Computed values

surface obtained by adding 4.4 Cl atoms per nm² to bare Al(110), recoil ejection of Cl from the surface, chlorine at the very top of the slab, attached through 1 Cl–Al bond, recoiling perpendicularly outward, 0 K, 0.90 nm² cell
functional: r2SCAN meta-GGA
length of the Cl-Al bond anchoring it to the surface prior to recoil: 2.14 Å
q(Cl) of the kicked atom (Bader partitioning, before recoil): -0.82 e
mean Bader charge on the bonded Al neighbors before the kick: 0.79 e